Computed values

Q: What does DFT (r2SCAN) give for Mn5BeTe6 (space group Cm) (remark: not the ground state)?
A: The hole mass (harmonic mean over directions) is 0.272 m_e, the shear modulus (Hill average) is 15.14 GPa, the Young's modulus (Hill average) is 40.78 GPa, the largest spin moment on one atom is 4.619 μB, the energy of mixing from BeTe and MnTe in the F-43m structure is 15.21 meV/atom and the Poisson's ratio (Hill average) is 0.347.

Q: What does DFT (r2SCAN) give for WMoS3Te (space group Cm)?
A: The hole mass (harmonic mean over directions) is 0.962 m_e.

Q: What does DFT (PBEsol) give for Zr4Pt4SnGeSi2 (space group Pm)?
A: The hole mass (harmonic mean over directions) is 0.493 m_e.

Q: What does DFT (PBEsol) give for YLuCl5F (space group I4mm) (remark: doubtful)?
A: The hole mass (harmonic mean over directions) is 1.342 m_e.

Task: estimate the DFT (PBEsol) result for Cs4PbGe3Sb4 (space group Cm) (remark: doubtful: the gap is so narrow that the bands may be inverted).
Answer: hole mass (harmonic mean over directions) 0.194 m_e

Task: estimate the rVV10 result for a 2D sheet of InGaSe3 (space group Cmc21) (1-layer).
Answer: hole mass (harmonic mean over directions) 0.517 m_e

Task: estimate the DFT (r2SCAN) result for ScAl3Te6 (space group R3).
Answer: hole mass (harmonic mean over directions) 0.327 m_e, shear modulus (Hill average) 22.28 GPa, Young's modulus (Hill average) 56.61 GPa, energy of mixing from Sc2Te3 and Al2Te3 in the R-3 structure 31.11 meV/atom, Poisson's ratio (Hill average) 0.270 and longitudinal speed of sound in a polycrystal 3.669 km/s

Q: What does AM05 give for Sr2SiO4 (space group Fddd) (remark: doubtful)?
A: The hole mass (harmonic mean over directions) is 2.157 m_e.

Q: What does TASK give for wurtzite InAs?
A: The hole mass (harmonic mean over directions) is 0.112 m_e.
Measurements on InAs (F-43m) find a hole mass of 0.41 m_e (298 K).

Q: What does rev-vdW-DF2 give for a 2D sheet of Ga2TeS (space group P-3m1) (4-layer)?
A: The hole mass (harmonic mean over directions) is 0.182 m_e.

Q: What does DFT (PBEsol) give for RbCdBiBr2Cl4 (space group C2)?
A: The hole mass (harmonic mean over directions) is 3.892 m_e and the energy of mixing from RbCdBiBr6 and RbCdBiCl6 in the P312 structure is -0.376 meV/atom.

Task: estimate the HISS result for Cd4HgS3Te2 (space group Cm) (remark: doubtful).
Answer: hole mass (harmonic mean over directions) 0.303 m_e

Q: What does r²SCAN+D3(BJ) give for Mg2Ga2S5 (space group P-3m1)?
A: The hole mass (harmonic mean over directions) is 0.839 m_e.

Task: estimate the rev-vdW-DF2 result for In2Al3Sb5 (space group Imm2).
Answer: hole mass (harmonic mean over directions) 0.284 m_e

Q: What does DFT-LDA give for Ag3AuIn4O8 (space group R-3m) (remark: doubtful)?
A: The hole mass (harmonic mean over directions) is 0.794 m_e.

Q: What does rVV10 give for a 2D sheet of ThSe2Cl2 (space group C2/m) (3-layer) (remark: doubtful)?
A: The hole mass (harmonic mean over directions) is 2.030 m_e.

Q: What does DFT (PBEsol) give for Ba2Pb6Se5S3 (space group I4/mmm)?
A: The hole mass (harmonic mean over directions) is 0.134 m_e.

Q: What does r²SCAN+SOC give for KLaSSe (space group R3m)?
A: The hole mass (harmonic mean over directions) is 0.802 m_e.

Q: What does DFT (r2SCAN) give for MgCd2Te3 (space group Cc)?
A: The hole mass (harmonic mean over directions) is 0.302 m_e.

Q: What does rVV10 give for SbSeCl (space group P21/m)?
A: The hole mass (harmonic mean over directions) is 0.852 m_e.

Q: What does HSEsol give for Hg2Zn2SeTe3 (space group P3m1) (remark: doubtful: the gap is so narrow that the bands may be inverted)?
A: The hole mass (harmonic mean over directions) is 0.111 m_e.

Q: What does DFT (PBEsol) give for InGa2Al2Sb5 (space group Cm)?
A: The hole mass (harmonic mean over directions) is 0.081 m_e, the shear modulus (Hill average) is 27.95 GPa, the Young's modulus (Hill average) is 70.78 GPa, the Poisson's ratio (Hill average) is 0.266 and the Vickers hardness (empirical estimate) is 4.220 GPa.

Task: estimate the DFT (PBEsol) result for CsK5H4F2 (space group C2/m) (remark: doubtful).
Answer: hole mass (harmonic mean over directions) 1.619 m_e

Q: What does r²SCAN+SOC give for Ba2CdSb2 (space group Cmc21)?
A: The hole mass (harmonic mean over directions) is 0.241 m_e.

Q: What does hybrid DFT (HSE06) give for RbLiH2Br4 (space group I222)?
A: The hole mass (harmonic mean over directions) is 1.540 m_e.

Task: estimate the DFT (r2SCAN) result for BaMgGe (space group P213).
Answer: hole mass (harmonic mean over directions) 0.542 m_e

Q: What does PBEsol+D3 give for Cs3KLi2Sb2 (space group Pm)?
A: The hole mass (harmonic mean over directions) is 2.862 m_e.

Q: What does DFT (r2SCAN) give for a sheet of CaOBr (space group C2/m) (1 layer) (remark: doubtful)?
A: The hole mass (harmonic mean over directions) is 0.905 m_e.

Q: What does DFT (r2SCAN) give for CuGa2PSeS (space group C2221)?
A: The hole mass (harmonic mean over directions) is 0.339 m_e, the shear modulus (Hill average) is 41.01 GPa, the Young's modulus (Hill average) is 105.2 GPa, the energy of mixing from CuGa2PSe2 and CuGa2PS2 in the I-4m2 structure is -0.344 meV/atom, the Poisson's ratio (Hill average) is 0.282 and the longitudinal speed of sound in a polycrystal is 5.346 km/s.

Q: What does hybrid DFT (HSE06) give for LiSr4Bi3O12 (space group Im-3m) (remark: doubtful)?
A: The hole mass (harmonic mean over directions) is 1.309 m_e.

Task: estimate the DFT (r2SCAN) result for MgY2Te4 (space group C2/m).
Answer: hole mass (harmonic mean over directions) 0.400 m_e

Q: What does SCAN+rVV10 give for SrCaNCl (space group R3m) (remark: doubtful)?
A: The hole mass (harmonic mean over directions) is 2.821 m_e.